DFT results

crystal, space group, method, remark, result
trigonal C1 Pb4 Si7, P3m1, r2SCAN+SOC, -, density of states within about 0.4 eV of the Fermi energy 0.177 states/eV per atom
Y4Si5Ge3, C2, DFT (PBEsol), -, density of states within about 0.4 eV of the Fermi energy 0.376 states/eV per atom
In3Ga4N3As4, R3m, DFT (PBEsol), -, density of states within about 0.4 eV of the Fermi energy 0.114 states/eV per atom
tetragonal Cr1 Mn4 Si3, I4/mcm, DFT (r2SCAN), doubtful, density of states within about 0.4 eV of the Fermi energy 0.575 states/eV per atom; spin polarisation near the Fermi level -27.00 %; maximum spin magnetic moment on a single atom 2.936 μ_B